DFT results

With ωB97M-V/SMD//B3LYP-D4, we obtain for the first transition state in the aqueous cleavage of the Si-N bond of SiF3-N(SiH3)2 (a cluster model of silicon nitride) by water (helped by NH4⁺) (3 further explicit waters, etchant at 1 mol/L, associative path; at this point: Si-O forms) a Wiberg bond order between the central Si and the leaving N of 0.80, an intrinsic atomic orbital partial charge on the central silicon atom of 2.01 e, a net atomic charge of the leaving N from IAO population analysis of -1.35 e and a WBI of the forming Si–O bond of 0.20.
With ωB97M-V/SMD//B3LYP-D4, we obtain for the intermediate in the aqueous cleavage of the Si-N bond of SiH-NH at a corner of the cage Si4(NH)6, whose other corners bear H (a cluster model of silicon nitride) by HF2⁻ (3 further explicit waters, etchant at 1 mol/L, associative path; at this point: adduct) a Wiberg bond order between the central Si and the leaving N of 0.34, an intrinsic atomic orbital partial charge on the central silicon atom of 1.54 e, a net atomic charge of the leaving N from IAO population analysis of -0.98 e and a WBI of the newly formed Si–F bond of 0.49.
With ωB97M-V/SMD//B3LYP-D4, we obtain for the first transition state in the aqueous cleavage of the Si-N bond of Si(NHSiH3)(OSiH3)(OH)-NHSiH3 (a cluster model of silicon oxynitride) by OH⁻ (3 further explicit waters, etchant at 1 mol/L, associative path; at this point: Si-O forms) a Wiberg bond order between the central Si and the leaving N of 0.76, an intrinsic atomic orbital partial charge on the central silicon atom of 1.82 e, a net atomic charge of the leaving N from IAO population analysis of -1.19 e and a WBI of the forming Si–O bond of 0.12.
With ωB97M-V/SMD//B3LYP-D4, we obtain for the first transition state for Si-N bond cleavage in the silicon nitride cluster model SiF₃-NHSiH₃ by HF in water (3 further explicit waters, etchant at 1 mol/L, associative path; at this point: Si-F forms and 2 H transfers) a Wiberg bond order between the central Si and the leaving N of 0.82, an intrinsic atomic orbital partial charge on the central silicon atom of 2.04 e, a net atomic charge of the leaving N from IAO population analysis of -1.20 e and a WBI of the forming Si–F bond of 0.16.